Within SevenNet-0 (machine-learned potential), the neutral copper vacancy (V_Cu) in CuNiSn2 [#51] (32-atom cell, μ_i = μ_i(pure element)) is found to have an E_form of 0.5 eV.
Within HSE, the neutral copper vacancy (V_Cu) (site 2 of 2) in AlCu6Mg [#187] (24-atom cell, μ_i = μ_i(pure element)) (remark: doubtful: it includes the strain energy of another functional's geometry) is found to have an E_form of 0.7 eV.
The neutral tellurium vacancy (V_Te) in AsTeY [#129] (48-atom cell, μ_i = μ_i(pure element)) was studied in HSE (remark: doubtful: it includes the strain energy of another functional's geometry), where its E_form equals 0.7 eV.
Within GGA-PBEsol, a neutral Ta vacancy in Be17Ta2 [R-3m] (38-atom cell, Be-rich) is found to have an E_form of 1.9 eV.